Computed values

Q: What does HSE06 (partly with r2SCAN force constants) + T-matrix and Boltzmann transport give for the point defect Sn_C in 4H-SiC (polytype 4H, site C_h, charge state 0, N_def = 1E20 cm^-3) (remark: the same calculation in r2SCAN missed its lab check; from a small supercell, whose images affect the defect strongly)?
A: The in-plane (⊥ c) lattice thermal conductivity at 300 K is 155 W m-1 K-1 and the lattice thermal conductivity along the c axis at 300 K is 139 W m-1 K-1.

Q: What does HSE06 (partly with r2SCAN force constants) + T-matrix and Boltzmann transport give for the point defect P_Al in α-Al2O3 (R-3c) (charge state -2, off-center P, free-carrier scattering neglected, defect concentration 1×10²⁰ cm⁻³, directionally averaged) (remark: the same calculation in r2SCAN missed its lab check on dopants that give free carriers; the defect's scattering is probably a little low)?
A: The κ_lat at 300 K with the defect modeled as a pure force-constant perturbation is 25.2 W m-1 K-1.

Task: estimate the HSE06 (partly with r2SCAN force constants) + T-matrix and Boltzmann transport result for a vacancy on O's site in ZnInGaO4 (R3m) (ordered model, (1 Ga + 3 In)-coordinated O site, charge +2, no free-carrier scattering, 1e20 defects/cm³, averaged over directions) (remark: the same calculation in r2SCAN missed its lab check on dopants that give free carriers; the defect's scattering is probably a little low; the real, disordered material conducts heat much less well; a lower structure may have been missed; this charge state may not be the stable one).
Answer: lattice thermal conductivity (T = 300 K, boundary mean free path Λb = 20 nm) 5.11 W m-1 K-1, lattice thermal conductivity (T = 300 K, boundary mean free path Λb = 100 nm) 8.74 W m-1 K-1 and lattice thermal conductivity (T = 300 K, boundary mean free path Λb = 1000 nm) 14.8 W m-1 K-1

Task: estimate the PBEsol (partly with r2SCAN force constants) + T-matrix and Boltzmann transport result for the point defect Ba_Al in Al1 N1 (-1 charge state, 1 × 10²⁰ defects per cm³, excluding scattering by free carriers, isotropic average) (remark: the same calculation in r2SCAN missed its lab check on dopants that give free carriers; the defect's scattering is probably a little low; from a small supercell, whose images affect the defect strongly).
Answer: lattice thermal conductivity (T = 300 K, boundary mean free path Λb = 20 nm) 25.8 W m-1 K-1, lattice thermal conductivity (T = 300 K, boundary mean free path Λb = 100 nm) 49.4 W m-1 K-1 and lattice thermal conductivity (T = 300 K, boundary mean free path Λb = 1000 nm) 68.9 W m-1 K-1